Simulation summary

According to rev-vdW-DF2, the reaction Ru(EtCp)(dmpd)* → Ru(cyclo[C(CHCH3)CHCHCHCH])(dmpd)* + H* on Ru(0001) precovered with 1.3 (EtCp) per nm² (1.59 nm² cell, dmpd: 2,4-dimethylpentadienyl) (remark: this method missed its lab check on clean surfaces' barriers; any barrier to entering the layer is left out) has an energy of the transition state relative to the gas-phase reactant of -0.74 eV. According to BEEF-vdW on rescaled rev-vdW-DF2 geometries, Si-terminated C54-TiSi2(111) with one outermost-layer Si atom replaced by As (axes a < b < c) (remark: the same calculation in rev-vdW-DF2 missed its lab check on pure metals; the clean surface is partly reconstructed) has a substitution energy (As taken from gaseous AsH3 minus 3/2 H2, Si returned to solid Si) of -1.34 eV and a segregation energy (from the like site 4.4 Å deep, negative if this site is favored) of -0.86 eV. At the LAK on r2SCAN geometries level, Sb-doped ZnO (P63mc, 2.08% of Zn sites substituted, 8.8×10²⁰ cm⁻³) (periodic array of neutral dopants, at the undoped r2SCAN lattice, site symmetry 3m, no spin-orbit coupling) (remark: the same calculation in HSE06 missed its lab check; another form is close in energy, and other methods may prefer it) shows a rise of the absorption edge (undoped host with as many electrons in rigid bands) of 1.140 eV, an optical effective mass (undoped host with as many electrons in rigid bands) of 0.438 m_e and a unscreened plasma energy (undoped host with as many electrons in rigid bands) of 1.67 eV. At the rev-vdW-DF2 on r2SCAN+rVV10 geometries level, Co adatom on free-standing 1H-MoSe2 monolayer with a Mo monovacancy (remark: the same calculation in r2SCAN+rVV10 missed its lab check) shows a binding energy (at its deepest site, against the free atom, positive if bound) of 7.85 eV and an energy relative to an adatom on the pristine sheet (at its deepest site) of -5.52 eV. At the TASK level, V_Ge near the interface of a pseudomorphic Si0.75Ge0.25 epilayer on Si(001) (4.9 Å into the Si0.75Ge0.25 from interface 1, at a site bonded to 1 Ge + 3 Si) (remark: one site in one model; one charge is only metastable; the same calculation in HSE06 missed its lab check) shows a transition level above valence band of Si0.75Ge0.25 (+2/+1) of -0.32 eV and a transition level above valence band of Si0.75Ge0.25 (+1/0) of -0.31 eV. According to r2SCAN+rVV10, tetragonal (P42/nmc) Hf0.5Zr0.5O2 with V on 6.25% of the cation sites and N on 3.12% of the anion sites (stress-free, one quasi-random Hf15Zr15V2O62N2 cell) has an effective coordination number of O of 3.1, a mean bond length of O of 2.112 Å, an effective coordination number of N of 1.0 and a mean bond length of N of 1.692 Å. According to HSE06-D3(BJ)//r2SCAN+rVV10, the reaction O-H* + Ru(EtCp)2 → O-Ru(EtCp)* + EtCpH (Ru(EtCp)2 = bis(ethylcyclopentadienyl)ruthenium) at a full inhibitor layer of aniline (bound by aniline + OH* → C6H6N* + H2O; 4.5 per nm²) on amorphous Al2O3 with 7.2×10¹⁴ OH/cm² (1.11 nm² cell) (remark: not checked against measurements; from a constrained structure, not a true saddle; one patch of a glass that a learned potential made; the slab has a lower form) has a transition-state energy (relative to the separated reactants) of 8.92 eV, an activation barrier (from the adsorbed state) of 9.65 eV and a shift of the transition-state energy by the inhibitor (inhibited less uninhibited surface, each at its best site) of 7.96 eV. At the binary-encounter-Bethe (BEB) theory on Hartree-Fock orbitals with an ωB97M-V threshold level, gaseous P4 (name: tetraphosphorus) (remark: not checked against measurements) shows an electron-impact ionization rate coefficient (Maxwellian electrons, kT = 2 eV) of 7.9e-16 m³/s, an electron-impact ionization rate coefficient (Maxwellian electrons, kT = 3 eV) of 5.6e-15 m³/s, an electron-impact ionization rate coefficient (Maxwellian electrons, kT = 5 eV) of 3e-14 m³/s and an electron-impact ionization rate coefficient (Maxwellian electrons, kT = 10 eV) of 1.3e-13 m³/s. At the harmonic transition-state theory on RPBE//rev-vdW-DF2 level, the PtSi(011) surface step from Pt(CH3)2(CO)2* + H* to Pt(CH3)(CO)2* + CH4* (terminating layer Si, crystal axes b < a < c) shows a log10 of the forward rate constant in s⁻¹ (200 °C, per site at unit coverages) of 0.3, a log10 of the forward rate constant in s⁻¹ (300 °C, per site at unit coverages) of 2.6, a log10 of the forward rate constant in s⁻¹ (400 °C, per site at unit coverages) of 4.2 and a log10 of the backward rate constant in s⁻¹ (300 °C, per site at unit coverages) of -5.2. According to scalar-relativistic Hartree-Fock, an isolated pair of neutral Ni and Tl atoms (lowest electronic state found, head-on collision, by centre-of-mass energy) (remark: not checked against measurements; lacks spin-orbit coupling, which matters here) has a distance of closest approach (at 3 eV) of 2.078 Å, a distance of closest approach (at 10 eV) of 1.730 Å, a distance of closest approach (at 30 eV) of 1.446 Å and a distance of closest approach (at 100 eV) of 1.152 Å. According to RPBE, substitutional Mn at the Al site of the Σ5 (310)[001] symmetric tilt grain boundary in CsCl-type RuAl (one solute atom per 0.84 nm²) (remark: not checked against measurements) has a segregation energy from a substitutional site in bulk RuAl (negative if bound) (most stable site) of -0.06 eV. At the r2SCAN-D4/SMD//B3LYP-D4 level, the aqueous transformation of the reactants HF and Y(OH)2(OYF2(H2O))(H2O) into the products YF3(H2O) and Y(OH)3(H2O) (undissociated molecules at 1 mol/L in pure water, no explicit solvent) (remark: checked against only a few measurements; the continuum hydrates HF too weakly) shows a Gibbs energy of reaction at 25 °C of -32.6 kJ/mol. At the LAK on r2SCAN geometries level, InP (space group F-43m) doped with 7.3×10²⁰ cm⁻³ O occupying 3.7% of the P sublattice (periodic array of neutral dopants, at the undoped r2SCAN+rVV10 lattice, no spin-orbit coupling) (remark: not checked against measurements; its carriers are neither clearly free nor bound; the conduction band edge is ill-defined) shows a shift on doping of the lowest level into which the conduction band edge splits of -1.208 eV, a spectral weight of the lowest level into which the conduction band edge splits of 31 %, a shift on doping of the second-lowest level into which the conduction band edge splits of 0.285 eV and a spectral weight of the second-lowest level into which the conduction band edge splits of 64 %. According to GGA-PBEsol, the (312) Mo surface (Im-3m) (unreconstructed, vicinal to (211)) (remark: not checked against measurements) has a work function of 4.29 eV. Experiment gives Mo (Im-3m) a work function of 4.24 eV (average value). According to RPBE//rev-vdW-DF2, the reaction Rh(acac)2* → Rh(acac)* + acac* on Al/Rh-terminated RhAl(110) (acac: acetylacetonate) (remark: the barrier may be far too high, as the path may not begin at the reactant's lowest pose; the top lies below the separated reactants or products) has an activation barrier from the adsorbed reactant of -0.01 eV. According to r2SCAN+rVV10 with PBEsol's Born charges and ε∞, perovskite SrTiO3 with 1 N for O and 1 F for O in 8 formula units (lowest arrangement found, stress-free, space group P1, pseudocubic axes a ≤ b ≤ c, single domain at 0 K and fixed strain) (remark: this method missed its lab check; a very soft mode makes the permittivity uncertain along one axis; functionals disagree on how polar it is; the cell is polar, so this may be a frozen ferroelectric's response; its symmetry isn't settled; omits the quantum motion that keeps real SrTiO3 non-polar) has a lowest principal static permittivity of 95.7, a middle principal static permittivity of 272 and a lower bound on the highest principal static permittivity of 250. According to r²SCAN, Ta replacing Al in w-AlN (charge +2) has a distance from Ta to N (the 3 nearest N) of 1.94 Å, a stretching force constant between Ta and N (the 3 nearest N) of 20.6 eV/Å², a distance from Ta to N (the 4th nearest N) of 1.95 Å and a stretching force constant between Ta and N (the 4th nearest N) of 18.3 eV/Å². According to RPBE//rev-vdW-DF2, the (011) NiSi surface (Pnma) (outer planes as cut: Si2/Si2/Ni2/Ni2 at depths of 0.0/1.0/1.7/2.1 Å, axes: 5.2 × 3.4 × 5.6 Å) (remark: not checked against measurements; the surface reconstructs far from this termination) has a work function of 4.38 eV. As measured, NiSi (Pnma) has a work function of 4.82 eV. According to r2SCAN with semicore states, an In atom (bonded to 5 O at 2.07 to 2.19 Å) in amorphous indium gallium zinc oxide with an atomic ratio of In:Ga:Zn = 1:3:2 (defect-free, quenched sample 1) (remark: such values missed their lab check, which had only other elements; a learned potential made the glass; the sign means little, as η is near 1) has a quadrupole coupling C_Q of ¹¹⁵In of -242 MHz. According to r2SCAN+rVV10, NH adsorbed on bare cubic TaN(100), distorted (coverage 0.65 per nm², intact) (remark: the thin slab distorts; the surface is metastable, as it has a lower form) has a deformation energy of the surface of 1.87 eV, a deformation energy of the adsorbate of 0.03 eV, an interaction energy of the deformed adsorbate and surface of -7.10 eV, a nonlocal dispersion term of the adsorption energy of -0.06 eV, a zero-point energy change on adsorption of 0.17 eV and a highest harmonic wavenumber of the adsorbate of 3642 cm-1. According to r2SCAN+rVV10, substitutional silicon on the inner nitrogen sublattice of a free-standing MoSi2N4 monolayer (remark: the same atoms are lower as another defect; such values missed their lab check) has a transition level above valence band (0/-1) of 0.46 eV, a transition level below conduction band (0/-1) of 1.44 eV and a transition level relative to the vacuum level (0/-1) of -5.01 eV. At the optB88-vdW//rev-vdW-DF2 level, the reaction 1/2 AlH3(N(CH3)3)(g) + 1/2 [IrCl3]2(g) → Ir(s) + 1/2 AlCl3(g) + 1/2 N(CH3)3(g) + 3/2 HCl(g) (remark: this method missed its lab check, putting depositions too far uphill) shows an electronic reaction energy of -3.21 eV, a reaction free energy with each gas at 1 bar (200 °C) of -4.20 eV, a reaction free energy with each gas at 1 bar (300 °C) of -4.39 eV and a reaction free energy with each gas at 1 bar (400 °C) of -4.58 eV. At the r2SCAN+rVV10 level, the reaction O-SiH(NMe2)2* + NH2 → O-Si(NMe2)2* + NH3 (hydrogen abstraction by a radical; following O-H* + SiH(NMe2)3 → O-SiH(NMe2)2* + HNMe2; the grafted Si is bonded to one O of the surface) on α-cristobalite SiO2(101) surface with 4.9 single silanol groups/nm² (1.63 nm² cell) (remark: not checked against measurements; depends by tenths of an eV on whether the radical is hydrogen-bonded; depends on whether the radical takes a hydrogen bond) shows an activation barrier (from the adsorbed state) of 0.03 eV, a transition-state energy (relative to the separated reactants) of -0.32 eV, a reverse barrier (from the adsorbed products) of 0.94 eV and an overall barrier (largest rise from any state to a later one, desorption included) of 0.59 eV. At the r2SCAN+rVV10 level, wz-AlN with a cation-site La concentration of 4.17% (stress-free, one quasi-random Al46La2N48 cell, uniform polarization reversal through the layered hexagonal structure) (remark: this method missed its lab check; real films switch at far lower fields) shows an intrinsic coercive field from the path's steepest slope (forward) of 32.7 MV/cm and an intrinsic coercive field from the path's steepest slope (backward) of 32.7 MV/cm.